DFT results

| compound | case | method | remark | insertion energy relative to bulk V [eV] |
|---|---|---|---|---|
| an extra V atom in amorphous Zr41Si11N48 | relaxed from the largest voids, mean over sites | RPBE on r2SCAN geometries | not checked against measurements; a learned potential made the glass | 0.36 |